{"formula": "Zn-doped (202̄1)[12̄10] symmetric tilt grain boundary in hcp Ru", "case": "Ru-site substitution, solute areal density 1.39 nm⁻²", "xc": "r²SCAN", "min. Zn-Ru interatomic distance, d_min [Å]": 2.70, "q_Bader(Zn solute) [e]": 0.33, "expansion normal to the boundary relative to the clean boundary [Å]": 0.01}